{"compound": "rhombohedral InSiP", "space_group": "R3m", "method": "LDA", "remark": "doubtful: it includes the strain energy of another functional's geometry", "enthalpy of formation [eV/atom]": -0.1}
{"compound": "hexagonal Ba2CuZnGa2", "space_group": "P-6m2", "method": "PET-OMAD-S (machine-learned potential)", "enthalpy of formation [eV/atom]": -0.3}